DFT results

LAK on r2SCAN geometries gives an O atom (bonded to 2 In and 1 Ga; 3.69 Å from the defect) at interstitial H (charge +1; as a hydroxyl; nearest metals Zn at 2.4 Å, In at 2.5 Å, In at 2.6 Å, In at 2.7 Å and In at 2.7 Å) in amorphous In-Ga-Zn-O (In:Ga:Zn = 4:1:1) (remark: such values missed their lab check; a learned potential made the glass) a quadrupole coupling C_Q of ¹⁷O of 4.58 MHz. LAK on r2SCAN geometries gives an O atom (bonded to 1 In and 3 Zn at 1.88 to 2.25 Å) in amorphous In-Zn-O with In:Zn = 2:1 (defect-free, quenched sample 2) (remark: such values missed their lab check; a learned potential made the glass) a quadrupole coupling C_Q of ¹⁷O of 2.16 MHz. r2SCAN predicts that an O atom (neighbours Ga at 1.85 Å (which has 4 O), Zn at 1.98 Å (3 O), Zn at 2.01 Å (4 O), Zn at 2.29 Å (4 O); 2.66 Å from the defect) at an O vacancy holding one H (charge -1; as H on metal; the missing O was bonded to 1 In and 2 Zn; nearest metals Zn at 1.6 Å, Zn at 1.9 Å, In at 2.0 Å, Zn at 3.0 Å and Zn at 3.1 Å) in amorphous In-Ga-Zn oxide (In:Ga:Zn = 1:1:2) (remark: such values missed their lab check; a learned potential made the glass; it may ionize in a larger cell; metals trap two of the electrons, and in HSE06 such forms are almost never as stable as charge +1) has a quadrupole coupling C_Q of ¹⁷O of -3.59 MHz and a field-gradient asymmetry η of 0.70. r2SCAN predicts that an O atom (bonded to 1 In, 1 Ga and 2 Zn at 1.95 to 2.20 Å) in amorphous In-Ga-Zn-O (In:Ga:Zn = 1:3:2) (defect-free, quenched sample 3) (remark: such values missed their lab check; a learned potential made the glass) has a quadrupole coupling C_Q of ¹⁷O of -2.04 MHz and a field-gradient asymmetry η of 0.87. r2SCAN predicts that an O atom (bonded to 1 In, 1 Ga and 2 Zn at 1.83 to 2.32 Å) in amorphous InGaZnO4 (defect-free, quenched sample 4) (remark: such values missed their lab check; a learned potential made the glass) has a quadrupole coupling C_Q of ¹⁷O of -2.79 MHz and a field-gradient asymmetry η of 0.87. r2SCAN gives an O atom (bonded to 1 In, 1 Ga and 2 Zn; 3.70 Å from the defect) at interstitial H (charge -1; as a hydroxyl; nearest metals Zn at 2.4 Å, In at 2.7 Å, In at 2.8 Å, Ga at 2.9 Å and In at 3.1 Å) in amorphous In-Ga-Zn-O (In:Ga:Zn = 2:2:1) (remark: such values missed their lab check; a learned potential made the glass; metals trap two of the electrons, and in HSE06 such forms are almost never as stable as charge +1) a quadrupole coupling C_Q of ¹⁷O of 3.84 MHz and a field-gradient asymmetry η of 0.56. HSE06 on r2SCAN geometries gives an O atom (bonded to 1 In and 2 Ga; 3.98 Å from the defect) at an O vacancy (charge 0; the missing O was bonded to 1 In and 3 Ga; nearest metals Ga at 1.3 Å, In at 2.2 Å, Ga at 2.4 Å, Ga at 3.0 Å and In at 3.5 Å) in amorphous In-Ga oxide (In:Ga = 1:5) (remark: such values missed their lab check; a learned potential made the glass) a quadrupole coupling C_Q of ¹⁷O of 5.63 MHz. HSE06 on r2SCAN geometries gives an O atom (bonded to 2 In and 2 Zn at 2.01 to 2.22 Å) in amorphous In-Ga-Zn-O (In:Ga:Zn = 5:1:6) (defect-free, quenched sample 1) (remark: such values missed their lab check; a learned potential made the glass) a quadrupole coupling C_Q of ¹⁷O of 2.00 MHz. LAK on r2SCAN geometries predicts that an O atom (bonded to 3 In and 1 Ga at 1.88 to 2.50 Å) in amorphous In-Ga-O with In:Ga = 2:1 (defect-free, quenched sample 2) (remark: such values missed their lab check; a learned potential made the glass) has a quadrupole coupling C_Q of ¹⁷O of -1.53 MHz. LAK on r2SCAN geometries gives an O atom (bonded to 4 Zn at 1.95 to 2.10 Å) in amorphous In-Zn-O with In:Zn = 1:5 (defect-free, quenched sample 2) (remark: such values missed their lab check; a learned potential made the glass) a quadrupole coupling C_Q of ¹⁷O of -1.61 MHz. HSE06 on r2SCAN geometries gives an O atom (bonded to 2 In and 1 Ga; 2.95 Å from the defect) at an O vacancy (charge 0; the missing O was bonded to 1 In, 1 Ga and 1 Zn; nearest metals Ga at 1.4 Å, Zn at 2.0 Å, In at 2.0 Å, In at 3.3 Å and Zn at 3.4 Å) in amorphous In-Ga-Zn-O (In:Ga:Zn = 2:3:1) (remark: such values missed their lab check; a learned potential made the glass) a quadrupole coupling C_Q of ¹⁷O of 4.31 MHz. r2SCAN gives an O atom (bonded to 1 In, 1 Ga and 2 Zn; 2.65 Å from the defect) at an O vacancy holding one H (charge -1; as H on metal; the missing O was bonded to 1 In, 2 Ga and 1 Zn; nearest metals Ga at 1.3 Å, In at 1.7 Å, Zn at 2.7 Å, Ga at 3.1 Å and Zn at 3.3 Å) in amorphous In-Ga-Zn-O (In:Ga:Zn = 2:1:3) (remark: such values missed their lab check; a learned potential made the glass; metals trap two of the electrons, and in HSE06 such forms are almost never as stable as charge +1; the sign means little, as η is near 1) a quadrupole coupling C_Q of ¹⁷O of -3.19 MHz and a field-gradient asymmetry η of 0.93. r2SCAN gives an O atom (bonded to 1 In and 2 Zn; 2.57 Å from the defect) at interstitial H (charge -1; as a hydroxyl; nearest metals Zn at 2.4 Å, Ga at 2.4 Å, Zn at 2.6 Å, Ga at 2.9 Å and Zn at 3.2 Å) in amorphous In-Ga-Zn-O (In:Ga:Zn = 1:3:6) (remark: such values missed their lab check; a learned potential made the glass; it may ionize in a larger cell; metals trap two of the electrons, and in HSE06 such forms are almost never as stable as charge +1) a quadrupole coupling C_Q of ¹⁷O of 3.71 MHz and a field-gradient asymmetry η of 0.83. HSE06 on r2SCAN geometries predicts that an O atom (bonded to 1 In and 3 Zn at 1.95 to 2.05 Å) in amorphous In-Zn-O with In:Zn = 1:3 (defect-free, quenched sample 2) (remark: such values missed their lab check; a learned potential made the glass) has a quadrupole coupling C_Q of ¹⁷O of -1.83 MHz. LAK on r2SCAN geometries gives an O atom (bonded to 4 In; 2.27 Å from the defect) at interstitial H (charge -1; as a hydroxyl; nearest metals In at 2.4 Å, In at 2.5 Å, In at 2.5 Å, In at 2.6 Å and In at 3.1 Å) in amorphous In-Ga-Zn-O (In:Ga:Zn = 10:1:1) (remark: such values missed their lab check; a learned potential made the glass; it may ionize in a larger cell; metals trap two of the electrons, and in HSE06 such forms are almost never as stable as charge +1; includes a lasting rearrangement of the glass) a quadrupole coupling C_Q of ¹⁷O of 1.94 MHz. r2SCAN predicts that an O atom (bonded to 2 In, 1 Ga and 1 Zn at 1.95 to 2.35 Å) in amorphous In-Ga-Zn-O (In:Ga:Zn = 3:1:1) (defect-free, quenched sample 2) (remark: such values missed their lab check; a learned potential made the glass; the sign means little, as η is near 1) has a quadrupole coupling C_Q of ¹⁷O of -1.95 MHz and a field-gradient asymmetry η of 0.99.